rev-vdW-DF2 gives CH3C(CH3)NH(ads) on HfN(100) with Hf/N termination a closest C(ads)–Hf(surf) contact of 2.40 Å, a closest N(ads)–Hf(surf) contact of 2.05 Å, a C–C bond length in the adsorbate of 1.53 Å and an intra-adsorbate C–N bond length of 1.48 Å.